Simulation summary

Formula & Symmetry & Case & Theory & Remark & Result \\
\hline
CaSnN2 & I-42d & O substituting for N, 1 in 16 & rSCAN & doubtful: it includes the strain energy of another functional's geometry & substitutional energy -2.0 eV \\
ZnPbTi4N2 & P-6m2 & neutral N vacancy, 32-atom cell, from the pure elements & r2SCAN+rVV10 & - & defect formation enthalpy ΔH$_f$ 4.8 eV \\